* Nb6Si3S3Te2Se (P31m): DFT (LDA) (remark: doubtful: it includes the strain energy of another functional's geometry) ΔH_mix relative to Nb2SiSTe (P3m1) and Nb2SiSSe (P3m1) 0.071 meV/atom
* Nb6Si3S3TeSe2 (P31m): HSEsol (remark: doubtful: it includes the strain energy of another functional's geometry) ΔH_mix relative to Nb2SiSTe (P3m1) and Nb2SiSSe (P3m1) -0.181 meV/atom